amorphous Ga-Zn oxide (Ga:Zn = 1:5), O atom (neighbours Zn at 1.94 Å (which has 3 O), Zn at 1.98 Å (4 O), Zn at 2.01 Å (4 O), Zn at 2.04 Å (4 O); 2.43 Å from the defect) at an O vacancy holding two H (charge +1; as two H on metals; the missing O was bonded to 2 Ga and 1 Zn; nearest metals Ga at 1.7 Å, Zn at 1.8 Å, Ga at 2.9 Å, Zn at 3.5 Å and Zn at 3.5 Å) / r2SCAN meta-GGA (remark: a learned potential made the glass; this form is never the stable one in HSE06) / s-channel spin population in the atom's projector augmented-wave sphere 0.005 electrons / p-orbital spin population in the atom's PAW sphere 0.110 electrons